Calculated properties

cubic Co5Al3 (space group Im-3m, cubic) by DFT (PBEsol) -> heat of formation -0.39 eV atom⁻¹